Calculated properties

We ran r²SCAN+rVV10 on initially clean amorphous HfO2 after adsorption of 0.8 HBr/nm² (surface unit cell of 1.20 nm²) (remark: one patch of a glass that a learned potential made) and found that its mean Bader charge before modification of surface Hf bonded to 1 Br of the added atoms is 2.67 e, its average Bader charge on surface Hf atoms with 1 added Br, after surface modification is 2.65 e, its mean d(Hf–O) of intact back bonds, pre-modification, surface Hf receiving 1 added Br is 2.064 angstrom and its average length of the unbroken Hf–O back bonds after surface modification, for surface Hf atoms with 1 added Br attached is 2.132 angstrom.
When fluorinated α-Al2O3(0001), with 15.3 bridging F per nm², after replacing 1.5 O per nm² by 2 F each (1.37 nm² cell) is calculated with r²SCAN+rVV10 (remark: a rebuilt layer, which a real surface needn't reach), the mean Bader charge before modification of surface Al bonded to 1 F of the added atoms is 2.60 e, the average Bader charge on surface Al atoms with 1 added F, after surface modification is 2.61 e, the average intact back-bond distance to F and O prior to modification, for surface Al subsequently coordinated by 1 added F is 1.887 angstrom and the post-modification mean length of intact back-bonds to F and O at surface Al sites with 1 added F is 1.872 angstrom.